DFT results

With ωB97M-V//ωB97X-D3(BJ), we obtain for the vapor-phase oxidative addition (OA) step Pt(CH₂CHCH₂)₂ + HCl → PtH(CH₂CHCH₂)₂Cl (remark: this method missed its lab check on activation energies) an enthalpy of activation at 298 K (singlet pathway, from separated reactants) of 90.7 kJ mol⁻¹.
With ωB97M-V//ωB97X-D3(BJ), we obtain for the protonolysis reaction PtHCl(CO)₂(g) + H₂(g) → PtH₂(CO)₂(g) + HCl(g) (remark: this method missed its lab check on activation energies) an enthalpy of activation at 298 K (singlet pathway, from separated reactants) of 126.8 kJ mol⁻¹.